Calculated properties

compound; symmetry; system; method; remark; isotropic ²⁹Si hyperfine coupling a [MHz]; axial ²⁹Si hyperfine coupling b (A∥ = a + 2b) [MHz]
c-Si; -; S-O pair (S_{Si}–O_{i}), charge +1, spin 1/2, about C1 symmetry, nucleus: Si with 4 Si at 2.35 to 2.36 Å, 3.66 Å from the atom with the most spin; DD-PBE0 on HSE06 geometries; the isotropic part lacks core polarization; -27.6; -2.13
4H-SiC; P63mc, hexagonal; F-N pair (F_{C}–N_{i}), 4H polytype, charge +1, spin 1/2, on the hexagonal site of C, about Cs symmetry, nucleus: Si with 4 C at 1.88 Å, 4.26 Å from the atom with the most spin; PBEsol on HSE06 geometries; "a lower, rearranged state exists; the isotropic part lacks core polarization"; -11.0; -4.12